Calculated properties

RPBE at r2SCAN's lattice predicts that the sulfur-strontium pair (SO–SrHf) in monoclinic hafnium(IV) oxide in #14 (charge +2, at a 3-fold site of O, C1 symmetry) has an average S–O bond length over 2 bonds to the defect S of 1.680 Å.